Q: What does r2SCAN give for Sc3Ag in Imma?
A: The plasma frequency is 1.36 eV, the √⟨v_F²⟩ is 2.18 ×10⁵ m/s, the ρλ is 64.1 ×10⁻¹⁶ Ω m², the smallest principal plasma frequency is 1.23 eV, the largest principal plasma frequency is 1.58 eV and the resistivity × MFP along the best axis is 46.6 ×10⁻¹⁶ Ω m².

Task: estimate the r2SCAN result for SrPdAuSn2 intermetallic in No. 129.
Answer: plasma frequency 5.23 eV, √⟨v_F²⟩ 7.73 ×10⁵ m/s, ρλ 14.3 ×10⁻¹⁶ Ω m², smallest principal plasma frequency 4.14 eV, largest principal plasma frequency 5.70 eV and resistivity × MFP along the best axis 12.0 ×10⁻¹⁶ Ω m²

Q: What does r2SCAN give for Mg16Al12Sb (magnesium aluminum antimonide) in No. 8?
A: The plasma frequency is 3.47 eV, the √⟨v_F²⟩ is 5.24 ×10⁵ m/s, the ρλ is 23.9 ×10⁻¹⁶ Ω m², the smallest principal plasma frequency is 3.39 eV, the largest principal plasma frequency is 3.57 eV and the resistivity × MFP along the best axis is 22.3 ×10⁻¹⁶ Ω m².

Task: estimate the r2SCAN result for La2Re3B7 (lanthanum rhenium boride) in No. 54.
Answer: plasma frequency 1.42 eV, √⟨v_F²⟩ 2.06 ×10⁵ m/s, ρλ 54.6 ×10⁻¹⁶ Ω m², smallest principal plasma frequency 1.29 eV, largest principal plasma frequency 1.51 eV and resistivity × MFP along the best axis 44.9 ×10⁻¹⁶ Ω m²

Q: What does r²SCAN+rVV10 give for Cs2CuAmBr6 (cesium copper americium bromide) in No. 225?
A: The plasma frequency is 1.05 eV, the √⟨v_F²⟩ is 1.80 ×10⁵ m/s, the ρλ is 86.9 ×10⁻¹⁶ Ω m² and the spin polarization of the current is 100 %.

Q: What does r2SCAN give for LiSr4Tl3 intermetallic in No. 166?
A: The plasma frequency is 3.07 eV, the √⟨v_F²⟩ is 5.13 ×10⁵ m/s, the ρλ is 28.0 ×10⁻¹⁶ Ω m², the smallest principal plasma frequency is 3.02 eV, the largest principal plasma frequency is 3.17 eV and the resistivity × MFP along the best axis is 26.1 ×10⁻¹⁶ Ω m².

Q: What does r2SCAN give for Y3Au2In9 intermetallic in No. 71?
A: The plasma frequency is 3.52 eV, the √⟨v_F²⟩ is 6.10 ×10⁵ m/s, the ρλ is 26.1 ×10⁻¹⁶ Ω m², the smallest principal plasma frequency is 2.64 eV, the largest principal plasma frequency is 3.96 eV and the resistivity × MFP along the best axis is 21.2 ×10⁻¹⁶ Ω m².

Task: estimate the r2SCAN result for Y6Au5Sn intermetallic in No. 65.
Answer: plasma frequency 3.52 eV, √⟨v_F²⟩ 4.69 ×10⁵ m/s, ρλ 20.1 ×10⁻¹⁶ Ω m², smallest principal plasma frequency 3.09 eV, largest principal plasma frequency 3.89 eV and resistivity × MFP along the best axis 16.5 ×10⁻¹⁶ Ω m²

Q: What does r2SCAN give for Rh2MnGa intermetallic in No. 123?
A: The plasma frequency is 3.28 eV, the √⟨v_F²⟩ is 3.85 ×10⁵ m/s, the ρλ is 19.1 ×10⁻¹⁶ Ω m², the smallest principal plasma frequency is 2.74 eV, the largest principal plasma frequency is 4.15 eV and the resistivity × MFP along the best axis is 12.0 ×10⁻¹⁶ Ω m².

Task: estimate the r2SCAN result for Ca2CoGa4Ge2 (calcium cobalt gallium germanide) in No. 139.
Answer: plasma frequency 3.11 eV, √⟨v_F²⟩ 5.49 ×10⁵ m/s, ρλ 29.2 ×10⁻¹⁶ Ω m², smallest principal plasma frequency 1.42 eV, largest principal plasma frequency 3.67 eV and resistivity × MFP along the best axis 21.3 ×10⁻¹⁶ Ω m²

Q: What does r2SCAN give for La2Mn3IrSi4 in P-4m2?
A: The plasma frequency is 2.00 eV, the √⟨v_F²⟩ is 2.63 ×10⁵ m/s, the ρλ is 35.0 ×10⁻¹⁶ Ω m², the smallest principal plasma frequency is 1.96 eV, the largest principal plasma frequency is 2.06 eV and the resistivity × MFP along the best axis is 34.5 ×10⁻¹⁶ Ω m².

Task: estimate the r2SCAN result for PaTi6Sn4 intermetallic in No. 166.
Answer: plasma frequency 2.05 eV, √⟨v_F²⟩ 2.30 ×10⁵ m/s, ρλ 28.8 ×10⁻¹⁶ Ω m², smallest principal plasma frequency 1.67 eV, largest principal plasma frequency 2.22 eV and resistivity × MFP along the best axis 25.6 ×10⁻¹⁶ Ω m²

Task: estimate the r2SCAN result for MgZr4Au5 in P4/mmm.
Answer: plasma frequency 5.79 eV, √⟨v_F²⟩ 5.93 ×10⁵ m/s, ρλ 9.29 ×10⁻¹⁶ Ω m², smallest principal plasma frequency 4.90 eV, largest principal plasma frequency 6.19 eV and resistivity × MFP along the best axis 7.91 ×10⁻¹⁶ Ω m²

Q: What does r2SCAN give for MgTi2Ir3 intermetallic in No. 123?
A: The plasma frequency is 4.70 eV, the √⟨v_F²⟩ is 4.85 ×10⁵ m/s, the ρλ is 12.3 ×10⁻¹⁶ Ω m², the smallest principal plasma frequency is 3.57 eV, the largest principal plasma frequency is 6.38 eV and the resistivity × MFP along the best axis is 6.45 ×10⁻¹⁶ Ω m².

Task: estimate the r2SCAN result for As2Ca2P3Pd6 in No. 139.
Answer: plasma frequency 4.34 eV, √⟨v_F²⟩ 5.61 ×10⁵ m/s, ρλ 15.0 ×10⁻¹⁶ Ω m², smallest principal plasma frequency 3.75 eV, largest principal plasma frequency 4.60 eV and resistivity × MFP along the best axis 13.1 ×10⁻¹⁶ Ω m²

Q: What does r2SCAN give for Zr4MnPd3 intermetallic in No. 123?
A: The plasma frequency is 3.95 eV, the √⟨v_F²⟩ is 3.71 ×10⁵ m/s, the ρλ is 12.8 ×10⁻¹⁶ Ω m², the smallest principal plasma frequency is 2.04 eV, the largest principal plasma frequency is 4.62 eV and the resistivity × MFP along the best axis is 9.64 ×10⁻¹⁶ Ω m².